* Ag2PdSnF8 (silver palladium tin fluoride) [No. 2], (010) surface, Ag-terminated, with F beneath, from the bulk band edges: HSE06 E_vac − E_CBM 4.64 eV
* Mg2GaVN4 (magnesium gallium vanadium nitride) [No. 31], (110) surface, Ga-terminated, with N beneath, from the bulk band edges: HSE06 E_vac − E_CBM 1.91 eV
* (010)-oriented barium metatantalate surface [No. 55], terminated by a half-occupied layer of Ba, with O beneath, from the bulk band edges: r²SCAN E_vac − E_CBM 2.48 eV
* švenekite (calcium dihydrogen arsenate), (01-1) surface, terminated by H (out of HO), with O (out of HO), O, a half-occupied layer of H, As, H (out of HO), O, O (out of HO) and O beneath, from the bulk band edges: r²SCAN E_vac − E_CBM 2.67 eV
* Na2AgAs (sodium silver arsenide) [No. 63], (100) surface, Na-terminated, with AgAs beneath, from the bulk band edges: HSE06 E_vac − E_CBM 1.75 eV
* Mg3ZnO4 (magnesium zinc oxide) [No. 221], (100) surface, Mg2O2-terminated, with MgZnO2 beneath, from the bulk band edges: r²SCAN E_vac − E_CBM 1.34 eV
* (311)-oriented Ni4TiGeO8 surface [No. 216], terminated by a half-occupied layer of Ni, with 4 O and Ge beneath, from the bulk band edges: HSE06 E_vac − E_CBM 3.12 eV
* (131)-oriented Mg6SeS5 surface [No. 12], Mg6SeS5-terminated, with Mg6SeS5 beneath, from the bulk band edges: HSE06 E_vac − E_CBM 2.24 eV
* Ca2V2O7(O2) [No. 15], (11-1) surface, Ca-terminated, with 2 O beneath, from the bulk band edges: r²SCAN E_vac − E_CBM 3.36 eV
* (100)-oriented murdochite-type Mg6MnO8 surface, Mg2MnO4-terminated, with O beneath, from the bulk band edges: r²SCAN+U E_vac − E_CBM 2.92 eV
* (01-12)-oriented ScGa(BO3)2 surface [No. 148], BO-terminated, with 2 O beneath, from the bulk band edges: HSE06 E_vac − E_CBM 2.84 eV
* (100)-oriented pyrochlore Nd2Pt2O7 surface, terminated by a half-occupied layer of Nd2Pt2, with O beneath, from the bulk band edges: r²SCAN (remark: 4f levels left out) E_vac − E_CBM 2.26 eV
* ScGaO3 (scandium gallium oxide) [No. 185], (21-30) surface, terminated by Ga0.5O (out of ScGaO3), with a half-occupied layer of O, ScGa0.5O (out of ScGaO), a half-occupied layer of O and ScGaO3 beneath, from the bulk band edges: r²SCAN E_vac − E_CBM 2.71 eV
* BiCuMgS3 [P21/m], (100) surface, ending in S over Mg, from the bulk band edges: HSE06 E_vac − E_CBM 3.87 eV
* Ba5V5O14 (barium vanadium oxide) [No. 164], (10-10) surface, terminated by Ba2VO (out of Ba2VO2), with O beneath, from the bulk band edges: r²SCAN E_vac − E_CBM 1.91 eV
* MgHgS2 [P3m1], (10-10) surface, ending in half a plane of MgS over HgS, from the bulk band edges: r²SCAN E_vac − E_CBM 4.74 eV
* CdBeTe2 [I-42d], (110) surface, ending in Te over CdBe, from the bulk band edges: r²SCAN+rVV10 E_vac − E_CBM 3.17 eV
* 2H-BaMnO3 [P63/mmc], (11-20) surface, ending in O over BaMnO, from the bulk band edges: r²SCAN+U E_vac − E_CBM 3.50 eV
* (10-11)-oriented strontium orthoarsenate surface [No. 166], terminated by a half-occupied layer of Sr, with Sr and O beneath, from the bulk band edges: HSE06 E_vac − E_CBM -0.09 eV
* Sr3CoRuO6 (strontium cobalt ruthenium oxide) [No. 15], (001) surface, O-terminated, with SrCo beneath, from the bulk band edges: r²SCAN+U E_vac − E_CBM 2.49 eV
* MgZnSe2 (magnesium zinc selenide) [No. 156], (11-20) surface, MgZnSe2-terminated, with MgZnSe2 beneath, from the bulk band edges: HSE06 E_vac − E_CBM 3.71 eV
* Ba2CuO3 (barium copper oxide) [No. 71], (101) surface, Ba-terminated, with O beneath, from the bulk band edges: HSE06 (remark: The ionisation energy lies outside the usual range, so it may be wrong) E_vac − E_CBM -0.08 eV
* (10-11)-oriented Cu3TaTe3Se surface [No. 160], terminated by a half-occupied layer of Cu, with 2 Te beneath, from the bulk band edges: HSE06 E_vac − E_CBM 2.87 eV
* Ca2ZnSi2O7 [P-421m], (110) surface, ending in Ca over 2 O, from the bulk band edges: HSE06 E_vac − E_CBM 1.18 eV
* (010)-oriented BiTe2Br4 surface [No. 2], Br-terminated, with BiBr beneath, from the bulk band edges: HSE06 E_vac − E_CBM 5.64 eV
* SnV4O12 (tin vanadium oxide) [No. 5], (001) surface, O-terminated, with a half-occupied layer of V and O beneath, from the bulk band edges: r²SCAN E_vac − E_CBM 5.96 eV
* Li8Bi2PdO10 (lithium bismuth palladium oxide) [No. 12], (20-5) surface, Li8Bi2PdO10-terminated, with Li8Bi2PdO10 beneath, from the bulk band edges: r²SCAN E_vac − E_CBM 3.95 eV
* La2WO6 (lanthanum tungsten oxide) [No. 31], (100) surface, terminated by 2 O, with O, La and W beneath, from the bulk band edges: HSE06 E_vac − E_CBM 2.64 eV
* (001)-oriented double perovskite Ca2NiWO6 surface, terminated by 2 O, with NiW beneath, from the bulk band edges: HSE06 E_vac − E_CBM 2.99 eV
* KPb2Br5 (potassium lead bromide) [No. 140], (101) surface, terminated by a half-occupied layer of Br, with Br and Pb beneath, from the bulk band edges: HSE06 E_vac − E_CBM 3.28 eV
* BaLaAuTe2S [Cmcm], (011) surface, ending in Au over Te, from the bulk band edges: r²SCAN+rVV10 E_vac − E_CBM 4.13 eV
* (010)-oriented orthorhombic SrCuO2 surface, O-terminated, with Sr beneath, from the bulk band edges: r²SCAN E_vac − E_CBM 1.83 eV